Calculated properties

Formula & Symmetry & Case & Functional & Remark & Result & experimental value \\
\hline
MnCr$_{5}$Ta$_{6}$ & Immm & - & r2SCAN+rVV10 & - & density of states within about 0.4 eV of the Fermi level 0.928 states/eV per atom & - \\
LaRhSi & P213 & (001) surface, 12.7 Å film & r²SCAN & - & computed band gap 0.00 eV & bulk LaRhSi (cubic, P213): band gap = 0 eV (a metal, no gap) \\
SnTi$_{3}$H & Pm-3m & neutral hydrogen vacancy (VH), 35-atom supercell, referenced to the pure elements & HSE & doubtful: it includes the strain energy of another functional's geometry & defect formation energy 1.12 eV & - \\
Cs2SnPbSe6 & P1 & - & HSEsol & doubtful: it includes the strain energy of another functional's geometry & energy of mixing from CsSnSe3 and CsPbSe3 in the P-1 structure 18.80 meV/atom & - \\
Sn$_{4}$Nb$_{3}$TaZr$_{2}$Hf$_{2}$ & C2 & - & optPBE-vdW & doubtful: the cell and its end members may not have kept one structure & energy of mixing from HfZrNb2Sn2 and HfZrTa2Sn2 in the I4mm structure 0.118 meV/atom & - \\
SnCdTlKTe$_{4}$ & I222 & - & optB88-vdW & - & computed smallest direct gap 1.253 eV & - \\
BiHgAs & - & (11-20) surface slab, thickness ~8 Å, In replacing the outermost Hg atoms & HSE & doubtful: this k-mesh is coarse for a metal & work function 3.84 eV & - \\
MgIn2O4 & Imma & Ag substituting for Mg, 1 in 4 & r2SCAN-L & - & computed widest gap near the Fermi level 0.364 eV; computed gap between filled and empty levels 0.000 eV & - \\
TlBa$_{2}$KI$_{6}$ & R3 & substitutional cesium impurity at the barium site (CsBa) (site 1 of 2), 1 of 8 replaced & HSE & - & lattice constant a 8.851 Å; lattice constant c 23.56 Å; mean distance from the doped site to its 6 nearest neighbours 3.834 Å; change in volume per atom 0.219 % & - \\
Al$_{2}$NiIr$_{2}$MnHf$_{2}$ & P-4m2 & - & PBEsol+DMFT & - & largest lasting moment of a d shell in the paramagnet 0.628 μB; largest instantaneous moment of a d shell 1.931 μB; mass enhancement of the quasiparticles 1.399 & - \\
GaZnSr & P6$_{3}$/mmc & (11-20) surface, film 6.8 angstroms in thickness & r²SCAN & - & mean distance to the nearest neighbour 2.777 Å; distance between the film's outermost nuclei 4.411 Å; shortest distance between two atoms 2.494 Å & - \\
GaAl$_{2}$PN$_{2}$ & C2 & - & r²SCAN & - & density of states within about 0.4 eV of the Fermi level 0.102 states/eV per atom; energy of mixing from Al2GaP3 and Al2GaN3 in the Immm structure 315.9 meV/atom & - \\
Sn$_{5}$Ge$_{7}$ & P2 & substitutional indium impurity at the germanium site (InGe) (site 4 of 4), 1 of 14 replaced & MACE-MPA-0 (machine-learned potential) & - & substitution energy 0.24 eV & - \\
Sn$_{4}$La$_{3}$Ca$_{3}$ & Amm2 & substitutional zirconium impurity at the lanthanum site (ZrLa) (site 1 of 2), 1 of 9 replaced & r²SCAN & - & density of states within about 0.4 eV of the Fermi level 0.549 states/eV per atom & - \\
AuNb$_{7}$ & P4/mmm & substitutional scandium impurity at the niobium site (ScNb) (site 3 of 3), 1 of 28 replaced & HSE & - & density of states within about 0.4 eV of the Fermi level 0.679 states/eV per atom & - \\
Co$_{2}$Fe$_{8}$Si & C2/m & (001) surface, film 11.9 angstroms in thickness & r²SCAN & - & surface energy 2.93 J/m² & - \\
MnFe & R-3m & - & MS1 & doubtful: the cells may be in different spin or electronic states, so their differences needn't come from the stated change & net moment 0.75 μB per atom & - \\
LaAuSn & F-43m & (110) surface, 9.7 Å film & HSE & - & electron affinity 3.17 eV & - \\
AuRhNb & I4mm & (110) surface, film 4.7 angstroms in thickness & r²SCAN & - & density of states within about 0.2 eV of the Fermi level 0.759 states/eV per atom & - \\
Ni$_{2}$Cr & I4/mmm & (001) surface, film 5.3 angstroms in thickness & r2SCAN+rVV10 & - & work function 4.41 eV & - \\
Hf$_{2}$AsP & P6$_{3}$/mmc & (11-20) surface, film 3.7 angstroms in thickness & LDA & - & density of states within about 0.2 eV of the Fermi level 0.491 states/eV per atom & - \\
Al$_{3}$Ir & Cmcm & (001) surface, film 12.7 angstroms in thickness & GGA-PBEsol & - & density of states within about 0.2 eV of the Fermi level 0.423 states/eV per atom & - \\
GaAg$_{7}$Au$_{3}$ & P3 & - & GGA-PBEsol & - & density of states within about 0.4 eV of the Fermi level 0.287 states/eV per atom & - \\
Mo$_{3}$W$_{2}$S$_{5}$Se$_{5}$ & Cm & - & optB88-vdW & - & computed smallest direct gap 1.447 eV & - \\
In$_{11}$CdSc$_{2}$Y$_{2}$ & Cm & pair in the far arrangement & r²SCAN & - & shortest distance between the two Cd atoms 5.594 Å & - \\
Ti$_{5}$ZrC$_{6}$ & P4/mmm & - & r²SCAN & - & lattice constant a 3.121 Å; lattice constant c 13.17 Å & - \\
InHf$_{2}$N & R3m & neutral hafnium-on-indium antisite (HfIn), supercell of 28 atoms & r²SCAN & - & mean outward shift of the defect site's first shell of neighbours -0.017 Å; largest shift of a host atom 0.082 Å & - \\
Ga$_{4}$BAs$_{3}$Sb$_{2}$ & R3m & (11-20) surface, film 8.0 angstroms in thickness & vdW-DF3-opt2 & doubtful: it includes the strain energy of another functional's geometry & surface energy 0.66 J/m² & - \\
BiSnLa$_{6}$ & P4/mmm & substitutional indium impurity at the tin site (InSn), 1 of 4 replaced & HSEsol & - & density of states within about 0.4 eV of the Fermi level 1.037 states/eV per atom & - \\
BaPdSi3 & I4mm & (100) surface, 6.6 Å film & LDA & doubtful: it includes the strain energy of another functional's geometry & surface energy 1.04 J/m² & - \\
CrAsTe & Pca2$_{1}$ & (100) surface, film 6.3 angstroms in thickness & LDA & - & net moment 1.00 μB per atom & - \\
Hg₆SeSTe₄ & Cm, No. 8 & - & AM05 & - & energy of mixing from Hg3SeTe2 and Hg3STe2 in the Cm structure 0.429 meV/atom & - \\